DFT results

The reaction OMe* + BuSH → SBu* + MeOH (BuSH = butanethiol) on alpha-cristobalite SiO₂(101) with 4.9 surface OCH₃ sites/nm² (lateral cell area 1.63 nm², under 10 Pa of gas) was studied in transition-state theory on r²SCAN+rVV10 (remark: this method missed its lab check on sticking probabilities), where its Arrhenius activation energy at 250 °C, relative to the adsorbed state equals 1.96 eV, its base-10 logarithm of the Arrhenius A factor for reaction from the adsorbed precursor state in s⁻¹ at 250 °C equals 11.2, its decadic logarithm of the rate coefficient in s⁻¹ for reaction out of the adsorbed state at 250 °C equals -7.8, its log kb (base 10, backward reaction, s⁻¹) at 250 °C equals -2.7 and its log10 of the fraction of impinging molecules that react at 250 °C equals -21.0.

The reaction O-H* + Hf(NMe2)4 → O-Hf(NMe2)3* + HNMe2 (Hf(NMe2)4 = tetrakis(dimethylamido)hafnium) at a full inhibitor layer of (dimethylamino)trimethylsilane (bound by SiMe3(NMe2) + H* → SiC3H9* + C2H7N; 2.0 per nm²) on β-Si3N4(0001) with 6.0 OH and 6.0 NH per nm² (1.50 nm² cell, gas at 10 Pa) was studied in transition-state theory on ωB97M-V//r²SCAN+rVV10 (remark: not checked against measurements; from a constrained structure, not a true saddle; the slab has a lower form; with estimated vibrations), where its Arrhenius activation energy at 250 °C, relative to the adsorbed state equals 0.99 eV, its decadic logarithm of the rate coefficient in s⁻¹ for reaction out of the adsorbed state at 250 °C equals 2.9, its log kb (base 10, backward reaction, s⁻¹) at 250 °C equals 9.8 and its log10 of the fraction of impinging molecules that react at 250 °C equals -11.4.

Within transition-state theory on HSE06-D3(BJ)//r²SCAN+rVV10, the reaction [C4H9S]* + Hf(MeCp)2Me2 → Me* + [C4H9S]Hf(MeCp)2Me (Hf(MeCp)2Me2 = dimethylbis(methylcyclopentadienyl)hafnium) at a full inhibitor layer of butanethiol (bound by BuSH + OH* → C4H9S* + H2O; 3.3 per nm²) on a-HfO₂ with a surface OH coverage of 6.7 per nm² (lateral cell area 1.19 nm², under 10 Pa of gas) (remark: not checked against measurements; an unconfirmed saddle; one patch of a glass that a learned potential made; with estimated vibrations) is found to have an Arrhenius activation energy at 250 °C, relative to the adsorbed state of 1.45 eV, a decadic logarithm of the rate coefficient in s⁻¹ for reaction out of the adsorbed state at 250 °C of -3.1 and a log10 of the fraction of impinging molecules that react at 250 °C of -14.4.

Within transition-state theory on optB88-vdW//r²SCAN+rVV10, the reaction F* + MoOCl4 → Cl* + MoOFCl3 on non-crystalline Al₂O₃ with an areal fluorine density of 7.2 atoms nm⁻² (lateral cell area 1.11 nm², under 10 Pa of gas) (remark: r2SCAN+rVV10 missed its lab check on sticking probabilities; a lower path may exist; includes a rearrangement of the surface; one patch of a glass that a learned potential made; the slab has a lower form) is found to have an Arrhenius activation energy at 250 °C, relative to the adsorbed state of 1.00 eV and a decadic logarithm of the rate coefficient in s⁻¹ for reaction out of the adsorbed state at 250 °C of 2.1.

Within transition-state theory on optB88-vdW//r²SCAN+rVV10, the reaction C2H3O2* + H2O → AcOH + OH* at a full inhibitor layer of acetic acid (bound by AcOH → C2H3O2* + ½ H2; 6.7 per nm²) on clean (111) surface of copper (lateral cell area 1.48 nm², under 10 Pa of gas) (remark: r2SCAN+rVV10 missed its lab check on layers' densities and losses; includes a rearrangement of the surface; other bonds change too) is found to have an Arrhenius activation energy at 250 °C, relative to the adsorbed state of 0.37 eV and a decadic logarithm of the rate coefficient in s⁻¹ for reaction out of the adsorbed state at 250 °C of 9.1.

Within transition-state theory on rev-vdW-DF2//r²SCAN+rVV10, the reaction Ru(EtCp)2 → C14H17Ru* + H* (by C-H scission; Ru(EtCp)2 = bis(ethylcyclopentadienyl)ruthenium) on 1 ML H(fcc)/Ru(0001) (lateral cell area 1.01 nm², under 10 Pa of gas) (remark: this method missed its lab check on sticking probabilities; another reaction may be faster) is found to have an Arrhenius activation energy at 250 °C, relative to the adsorbed state of 1.60 eV, a decadic logarithm of the rate coefficient in s⁻¹ for reaction out of the adsorbed state at 250 °C of -3.3, a log kb (base 10, backward reaction, s⁻¹) at 250 °C of 12.8 and a log10 of the fraction of impinging molecules that react at 250 °C of -13.2.